a-InGaZnO4 cooled at a rate of 3 × 10¹² K/s, O atom (bonded to 1 Ga and 2 Zn; to 1 Ga and 3 Zn without the defect; 1.70 Å from the defect) at interstitial H (charge +1; as a hydroxyl; nearest metals Zn at 2.5 Å, In at 2.6 Å, Ga at 2.9 Å, Zn at 2.9 Å and Zn at 3.1 Å) by r2SCAN (remark: not checked against measurements; a learned potential made the glass; includes a lasting rearrangement of the glass; without the cell's charged background, about 0.2 eV higher per unit of positive charge; with the core hole its sign may differ) → O 1s BE shift (initial state only) vs. mean O BE of the defect-free film 0.30 eV, initial-state ΔBE(O 1s) vs. the same atom without the defect -0.41 eV
a-InGaO (In:Ga = 2:1), O atom (of a hydroxyl; neighbours In at 2.17 Å (which has 6 O), In at 2.19 Å (6 O), In at 2.24 Å (6 O); H at 1.013 Å; 1.01 Å from the defect) at interstitial H (charge +1; as a hydroxyl; nearest metals In at 2.4 Å, In at 2.6 Å, In at 2.7 Å, In at 2.7 Å and Ga at 2.9 Å) by r2SCAN (remark: not checked against measurements; a learned potential made the glass; without the cell's charged background, about 0.2 eV higher per unit of positive charge; with the core hole its sign may differ) → O 1s BE shift (initial state only) vs. mean O BE of the defect-free film 0.78 eV, initial-state ΔBE(O 1s) vs. the same atom without the defect 1.59 eV
a-InGaO (In:Ga = 3:1), O atom (neighbours Ga at 1.88 Å (which has 4 O), Ga at 1.91 Å (4 O), In at 2.19 Å (5 O), In at 2.55 Å (6 O); 2.25 Å from the defect) at an O vacancy (charge +2; the missing O was bonded to 4 In and 1 Ga; nearest metals Ga at 2.2 Å, In at 2.2 Å, In at 2.4 Å, In at 2.5 Å and In at 2.6 Å) by r2SCAN (remark: not checked against measurements; a learned potential made the glass; includes a lasting rearrangement of the glass; without the cell's charged background, about 0.2 eV higher per unit of positive charge; with the core hole its sign may differ) → O 1s BE shift (initial state only) vs. mean O BE of the defect-free film 1.08 eV, initial-state ΔBE(O 1s) vs. the same atom without the defect 0.97 eV
In-Ga-Zn oxide (amorphous, 5:1:6 metal atomic ratio), O atom (bonded to 1 In and 3 Zn; 2.62 Å from the defect) at interstitial H (charge -1; as a hydroxyl; nearest metals Zn at 2.4 Å, Zn at 2.5 Å, In at 2.6 Å, In at 2.6 Å and In at 3.1 Å) by r2SCAN (remark: not checked against measurements; a learned potential made the glass; it may ionize in a larger cell; metals trap two of the electrons, and in HSE06 such forms are almost never as stable as charge +1; includes a lasting rearrangement of the glass; without the cell's charged background, about 0.2 eV higher per unit of positive charge; with the core hole its sign may differ) → O 1s BE shift (initial state only) vs. mean O BE of the defect-free film -0.26 eV, initial-state ΔBE(O 1s) vs. the same atom without the defect -0.07 eV
amorphous In-Ga-Zn oxide (In:Ga:Zn = 3:2:1), O atom (bonded to 3 In; 2.87 Å from the defect) at an O vacancy (charge 0; the missing O was bonded to 3 In and 1 Ga; nearest metals Ga at 1.4 Å, In at 1.8 Å, In at 2.3 Å, In at 2.9 Å and Ga at 3.7 Å) by r2SCAN (remark: not checked against measurements; a learned potential made the glass; the structure isn't a minimum in HSE06; with the core hole its sign may differ) → O 1s BE shift (initial state only) vs. mean O BE of the defect-free film -0.24 eV, initial-state ΔBE(O 1s) vs. the same atom without the defect 0.07 eV
In-Ga-Zn oxide (amorphous, 4:1:1 metal atomic ratio), O atom (bonded to 2 In and 2 Zn; 2.87 Å from the defect) at an O vacancy holding one H (charge -1; as H on metal; the missing O was bonded to 3 In and 1 Zn; nearest metals Ga at 1.7 Å, In at 1.7 Å, In at 2.5 Å, In at 2.9 Å and Zn at 3.2 Å) by r2SCAN (remark: not checked against measurements; a learned potential made the glass; metals trap two of the electrons, and in HSE06 such forms are almost never as stable as charge +1; without the cell's charged background, about 0.2 eV higher per unit of positive charge; with the core hole its sign may differ) → O 1s BE shift (initial state only) vs. mean O BE of the defect-free film -0.36 eV, initial-state ΔBE(O 1s) vs. the same atom without the defect 0.09 eV
amorphous In-Ga-Zn oxide (In:Ga:Zn = 5:1:3), O atom (bonded to 1 Ga and 3 Zn; 3.98 Å from the defect) at interstitial H (charge -1; as H on metal; nearest metals Zn at 1.7 Å, Zn at 1.8 Å, Zn at 1.9 Å, In at 3.3 Å and In at 3.3 Å) by r2SCAN (remark: not checked against measurements; a learned potential made the glass; usually not the lowest form at this charge; without the cell's charged background, about 0.2 eV higher per unit of positive charge; with the core hole its sign may differ) → O 1s BE shift (initial state only) vs. mean O BE of the defect-free film 0.29 eV, initial-state ΔBE(O 1s) vs. the same atom without the defect -0.27 eV
In-Ga-Zn oxide (amorphous, 1:1:4 metal atomic ratio), O atom (bonded to 4 Zn; 3.18 Å from the defect) at an O vacancy holding one H (charge +1; as H on metal; the missing O was bonded to 2 Ga and 1 Zn; nearest metals Zn at 1.9 Å, Ga at 1.9 Å, Ga at 1.9 Å, Ga at 3.2 Å and Ga at 3.4 Å) by r2SCAN (remark: not checked against measurements; a learned potential made the glass; without the cell's charged background, about 0.2 eV higher per unit of positive charge; with the core hole its sign may differ) → O 1s BE shift (initial state only) vs. mean O BE of the defect-free film 0.14 eV, initial-state ΔBE(O 1s) vs. the same atom without the defect 0.14 eV
In-Ga-Zn oxide (amorphous, 1:2:1 metal atomic ratio), O atom (neighbours Ga at 1.92 Å (which has 4 O), Zn at 1.99 Å (4 O), Ga at 2.06 Å (3 O), In at 2.39 Å (6 O); 3.6 Å from the defect) at an O vacancy (charge 0; the missing O was bonded to 3 Ga; nearest metals Ga at 1.6 Å, Ga at 1.8 Å, Ga at 2.4 Å, Zn at 2.7 Å and Ga at 3.5 Å) by r2SCAN (remark: not checked against measurements; a learned potential made the glass; with the core hole its sign may differ) → O 1s BE shift (initial state only) vs. mean O BE of the defect-free film 0.91 eV, initial-state ΔBE(O 1s) vs. the same atom without the defect 0.88 eV
a-GaZnO (Ga:Zn = 1:2), O atom (bonded to 1 Ga and 3 Zn; 3.41 Å from the defect) at an O vacancy (charge 0; the missing O was bonded to 1 Ga and 2 Zn; nearest metals Zn at 1.4 Å, Ga at 1.5 Å, Zn at 2.2 Å, Ga at 3.2 Å and Ga at 3.5 Å) by r2SCAN (remark: not checked against measurements; a learned potential made the glass; with the core hole its sign may differ) → O 1s BE shift (initial state only) vs. mean O BE of the defect-free film 0.01 eV, initial-state ΔBE(O 1s) vs. the same atom without the defect -0.16 eV
In-Ga-Zn oxide (amorphous, 3:1:1 metal atomic ratio), O atom (bonded to 3 In and 1 Zn; 3.28 Å from the defect) at interstitial H (charge +1; as a hydroxyl; nearest metals Ga at 2.5 Å, Zn at 2.6 Å, In at 2.7 Å, In at 2.9 Å and In at 3.1 Å) by r2SCAN (remark: not checked against measurements; a learned potential made the glass; without the cell's charged background, about 0.2 eV higher per unit of positive charge; with the core hole its sign may differ) → O 1s BE shift (initial state only) vs. mean O BE of the defect-free film 0.04 eV, initial-state ΔBE(O 1s) vs. the same atom without the defect 0.07 eV
In-Ga-Zn oxide (amorphous, 2:3:1 metal atomic ratio), O atom (bonded to 3 Ga; 3.54 Å from the defect) at an O vacancy (charge +2; the missing O was bonded to 1 In, 1 Ga and 1 Zn; nearest metals In at 2.8 Å, Zn at 2.9 Å, Ga at 3.1 Å, In at 3.3 Å and Ga at 3.5 Å) by r2SCAN (remark: not checked against measurements; a learned potential made the glass; includes a lasting rearrangement of the glass; without the cell's charged background, about 0.2 eV higher per unit of positive charge; with the core hole its sign may differ) → O 1s BE shift (initial state only) vs. mean O BE of the defect-free film 0.45 eV, initial-state ΔBE(O 1s) vs. the same atom without the defect 0.49 eV
a-GaZnO (Ga:Zn = 1:5), O atom (bonded to 4 Zn; 3.04 Å from the defect) at interstitial H (charge +1; as a hydroxyl; nearest metals Zn at 2.3 Å, Zn at 2.4 Å, Zn at 2.5 Å, Zn at 2.7 Å and Zn at 2.7 Å) by r2SCAN (remark: not checked against measurements; a learned potential made the glass; includes a lasting rearrangement of the glass; without the cell's charged background, about 0.2 eV higher per unit of positive charge; with the core hole its sign may differ) → O 1s BE shift (initial state only) vs. mean O BE of the defect-free film 0.36 eV, initial-state ΔBE(O 1s) vs. the same atom without the defect -0.02 eV
In-Ga-Zn oxide (amorphous, 1:3:2 metal atomic ratio), O atom (bonded to 2 Ga and 1 Zn; 3.66 Å from the defect) at an O vacancy (charge +2; the missing O was bonded to 1 Ga and 2 Zn; nearest metals Zn at 2.4 Å, Zn at 2.6 Å, Ga at 2.8 Å, Ga at 3.4 Å and Ga at 3.4 Å) by r2SCAN (remark: not checked against measurements; a learned potential made the glass; without the cell's charged background, about 0.2 eV higher per unit of positive charge; with the core hole its sign may differ) → O 1s BE shift (initial state only) vs. mean O BE of the defect-free film 0.54 eV, initial-state ΔBE(O 1s) vs. the same atom without the defect -0.09 eV
In-Ga-Zn oxide (amorphous, 1:1:2 metal atomic ratio), O atom (bonded to 2 In and 1 Ga; 3.17 Å from the defect) at an O vacancy holding one H (charge +1; as H on metal; the missing O was bonded to 1 In, 1 Ga and 2 Zn; nearest metals Zn at 1.9 Å, Zn at 1.9 Å, In at 2.3 Å, Ga at 2.9 Å and Ga at 3.6 Å) by r2SCAN (remark: not checked against measurements; a learned potential made the glass; without the cell's charged background, about 0.2 eV higher per unit of positive charge; with the core hole its sign may differ) → O 1s BE shift (initial state only) vs. mean O BE of the defect-free film 0.11 eV, initial-state ΔBE(O 1s) vs. the same atom without the defect 0.00 eV
In-Ga-Zn oxide (amorphous, 2:1:1 metal atomic ratio), O atom (bonded to 2 In and 1 Ga; 3.45 Å from the defect) at interstitial H (charge -1; as a hydroxyl; nearest metals In at 2.5 Å, In at 2.7 Å, Zn at 2.8 Å, Zn at 2.8 Å and In at 2.9 Å) by r2SCAN (remark: not checked against measurements; a learned potential made the glass; the structure isn't a minimum in HSE06; metals trap two of the electrons, and in HSE06 such forms are almost never as stable as charge +1; includes a lasting rearrangement of the glass; without the cell's charged background, about 0.2 eV higher per unit of positive charge; with the core hole its sign may differ) → O 1s BE shift (initial state only) vs. mean O BE of the defect-free film -0.43 eV, initial-state ΔBE(O 1s) vs. the same atom without the defect 0.20 eV